DFT results

Within LAK on r2SCAN geometries, an O atom (bonded to 2 In and 1 Ga at 1.82 to 2.24 Å) in underdense amorphous InGaZnO4 of density 5.24 g/cm³ (defect-free, quenched sample 4) (remark: such values missed their lab check; a learned potential made the glass) is found to have a quadrupole coupling C_Q of ¹⁷O of 4.83 MHz.